in-plane S divacancy in free-standing monolayer 2H-WS₂ by hybrid DFT (HSE06) (remark: not checked against measurements) -> formation energy when neutral (from α-S) 6.11 eV, formation energy when neutral (W-rich) 3.37 eV, formation energy when neutral (S-rich) 6.11 eV